alpha-quartz silica, P_Si-C_O complex, charge 0, spin 1/2, about C1 symmetry, nucleus: O with 2 Si at 1.60 to 1.62 Å, 2.77 Å from the atom with the most spin by HSE06 => isotropic ¹⁷O HFCC -2.22 MHz, anisotropic ¹⁷O hyperfine coupling constant b (A∥ = a + 2b) -0.95 MHz, ¹⁷O quadrupole coupling constant -5.30 MHz, asymmetry parameter of the electric-field-gradient (EFG) tensor 0.24, net spin within the atom's Voronoi cell 0.004 electrons, site-projected net spin of p character (PAW sphere) 0.003 electrons
monoclinic HfO2 (space group P21/c), vacancy of O, charge -2, spin 1, on the O site with 4 Hf at a mean 2.20 Å, about C1 symmetry, nucleus: O with 4 Hf at 2.11 to 2.25 Å, 4.53 Å from the atom with the most spin by PBEsol on HSE06 geometries (remark: the ground state is unsure) => isotropic ¹⁷O HFCC -0.75 MHz, anisotropic ¹⁷O hyperfine coupling constant b (A∥ = a + 2b) -1.43 MHz, ¹⁷O quadrupole coupling constant 0.45 MHz, net spin within the atom's Voronoi cell 0.038 electrons